Calculated properties

Formula; Space group; Case; Method; Remark; Result; experiment
MgFe3Al2; P-3m1; -; r2SCAN; -; "modulus of rigidity (G) 58 GPa; Young modulus 146 GPa"; -
rhombohedral Y3Ni2Al3O12; R-3; -; r2SCAN; -; heat of formation -2.95 eV atom⁻¹; -
tetragonal Mn4Ir3Ga; I-4m2; (116) face; r2SCAN; -; surface energy 1.96 J m-2; -
FeGa2Ti6O6; C2/m; -; r2SCAN; -; "theoretical density 5.42 g cm⁻³; decomposition energy (negative if stable) 140 meV atom⁻¹; energy of cohesion 5.85 eV atom⁻¹; DOS at EF 0.26 per eV per atom"; -
monoclinic HfTc3O8; Cm; -; r2SCAN; -; heat of formation -2.10 eV atom⁻¹; -
ErMnSi; P4/nmm; -; r2SCAN; -; bulk elastic modulus 90 GPa; -
MnCrOF2; P1; -; r²SCAN+U; -; heat of formation -2.50 eV atom⁻¹; -
tetragonal ZrVGe2; P4/nmm; -; r2SCAN; the magnetic order is undecided; net spin moment 0.00 μ_B/atom; -
CrRu6Ga4Al; Immm; (132) surface; r2SCAN; -; surface energy 2.10 J m-2; -
monoclinic LiMgGaAlPbBi; P21/m; -; r2SCAN; -; heat of formation -0.21 eV atom⁻¹; -
orthorhombic SiTeO5; P212121; -; r²SCAN+rVV10; -; net spin moment 0.00 μ_B/atom; -
monoclinic MgBe2H6; C2/c; -; diffusion Monte Carlo on cohesion (with LDA's fixed nodes, against r²SCAN); -; DMC correction to E_coh -0.08 eV atom⁻¹; -
orthorhombic BaZrP2; Pnma; -; r2SCAN; -; volume 26.7 Å^3/atom; -
monoclinic B2SeS2; C2; -; r²SCAN+rVV10; -; "theoretical density 3.02 g cm⁻³; decomposition energy (negative if stable) 35 meV atom⁻¹; energy of cohesion 4.65 eV atom⁻¹"; -
InSbO3; C2; -; r²SCAN+rVV10; -; net spin moment 0.00 μ_B/atom; -
Bi2Se3; Pnnm; -; r²SCAN+rVV10; -; net spin moment 0.00 μ_B/atom; -
LaCo4Al; Cmmm; (131) surface; r2SCAN; -; work function Φ 3.58 eV; -
hexagonal niobium nitride; P-62m; -; PBEsol; -; heat of formation -1.32 eV atom⁻¹; NbN (phase not stated): formation enthalpy = -59 kcal/mol (298 K)
SiO2; Pnma; -; r2SCAN; -; "theoretical density 2.88 g cm⁻³; decomposition energy (negative if stable) 183 meV atom⁻¹; energy of cohesion 6.29 eV atom⁻¹"; "SiO2 (cristobalite): cohesive energy = 1845 kJ/mol; SiO2 (hexagonal): density = 2650 kg/m³ (298 K)"
cubic aluminum nitride; Fd-3; -; r2SCAN; -; "theoretical density 1.97 g cm⁻³; decomposition energy (negative if stable) 348 meV atom⁻¹; energy of cohesion 5.47 eV atom⁻¹"; AlN (P63mc): density = 3.23 g/cm³ (typical polycrystalline ceramic), cohesive energy = 5.76 eV per atom (heats of formation)
RbLiFe2O4; I4/mmm; -; r²SCAN+U; -; "theoretical density 3.77 g cm⁻³; decomposition energy (negative if stable) 318 meV atom⁻¹"; -
K2MgH4; I4/mmm; -; r2SCAN; -; net spin moment 0.00 μ_B/atom; -
hexagonal Ni2Mo6N9; P63/mcm; -; r2SCAN; -; "modulus of rigidity (G) 159 GPa; Young modulus 400 GPa"; -
triclinic Au2VSb; P-1; -; r²SCAN+rVV10; -; "largest atom-resolved magnetic moment 2.45 Bohr magnetons; magnetic energy difference ΔE = E_other − EFM (lowest-energy other order) -117 meV per magnetic atom"; -